When monoclinic SrMgAmRuO6 [Pc] is calculated with DFT (r2SCAN), the first-neighbor distance r(Ru–O) is 1.94 Å, the first-neighbor distance r(Mg–O) is 2.04 Å, the first-neighbor distance r(Am–O) is 2.32 Å and the first-neighbor distance r(Sr–O) is 2.47 Å. We ran DFT (r2SCAN) on BaCa2LaAu [P4/mmm] and found that its EFG tensor eigenvalue Vzz for Ba is 1.37 ×10²¹ V/m², its quadrupole asymmetry parameter for barium is 0.00, its Ba NQCC (absolute value) is 7.81 MHz, its highest ν_NQR(Ba) is 3.91 MHz, its EFG tensor eigenvalue Vzz for Ca is -5.04 ×10²¹ V/m² and its quadrupole asymmetry parameter for calcium is 0.09.